DFT results

[GGA-PBEsol] Hg4S2SeTe [P3m1], P3m1 order with 10% unlike pairs: energy relative to the P3m1 ordering with 40% unlike pairs = -0.659 meV per atom
[GGA-PBE] GaInSc2N4 [P3m1], P3m1 ordering, 30% unlike pairs: energy relative to the P3m1 ordering with 40% unlike pairs = -2.572 meV per atom